Computed values

With HISS, we obtain for Cu3Al in Immm (on the lattice of Au3Al) a calculated band gap of 0.00 eV.

With DFT (PBEsol), we obtain for Al2CdBa2O6 in C2/m, monoclinic (remark: without LO-TO splitting) a highest-frequency Γ mode without LO–TO splitting of 900 1/cm.

With SCAN+rVV10, we obtain for GaNiLa2 in R3m, rhombohedral an atomic volume of 23.6 Å3/atom.

With DFT-LDA, we obtain for ScMn5 in F-43m (remark: not the ground state; doubtful) an enthalpy of formation of 0.04 eV/atom.

With DFT (PBEsol), we obtain for HgNa2Se2 in I4/mmm, tetragonal ((001)-plane biaxial strain: +1.6%, cell clamped out of plane) (remark: without LO-TO splitting) a highest-frequency Γ mode without LO–TO splitting of 256 1/cm.

Calculations on β1-trinickel silicide with r²SCAN+rVV10 yield an atomic volume of 10.3 Å3/atom.

Calculations on strontium gallate in P2_1, monoclinic with HSE06 hybrid DFT yield a B_0 of 68 GPa.

Calculations on In2Ga3AlAs6 in Pmm2 with r2SCAN meta-GGA (remark: without LO-TO splitting) yield a highest-frequency Γ mode without LO–TO splitting of 364 1/cm.

With DFT-LDA, we obtain for In2CdSiN4 in I-42m, tetragonal (15 GPa) a calculated band gap of 1.02 eV.

With PET-OMat-S (machine-learned potential), we obtain for Ca2Pd3Si in R-3m (+2% biaxial strain in the (11-20) plane) an elastic strain energy of 7.723 meV atom⁻¹ and a mean in-plane stress σ_∥ (positive = tensile) of 3.216 GPa.

Calculations on rock-salt cadmium monoxide with DFT-LDA yield a mean density of states in a window of roughly ±0.4 eV centred on E_F of 0.269 states/eV per atom.

Calculations on BiAl2SbTe4 in P2/m, monoclinic with r2SCAN meta-GGA yield a cell parameter a of 7.265 Å, a lattice parameter b of 4.100 Å, a unit-cell parameter c of 7.904 Å, a crystallographic density D_x of 6.585 g cm⁻³, an average nearest-neighbor distance of 2.953 Å and a ∠(a, c) of the conventional cell of 106.5 deg.

Calculations on AlGa3SbAs3 in Pmm2, orthorhombic with DFT (PBEsol) yield an enthalpy of formation of -0.26 eV/atom.

With DFT (PBEsol), we obtain for Be4CdS5 in I-4m2 (remark: without LO-TO splitting) a highest-frequency Γ mode without LO–TO splitting of 635 1/cm.

Calculations on AlW in P4/nmm, tetragonal with PET-OMAD-S (machine-learned potential) yield a B_0 of 184 GPa.

With r2SCAN meta-GGA, we obtain for Ba2Se2S in P-1, triclinic an atomic volume of 33.2 Å3/atom.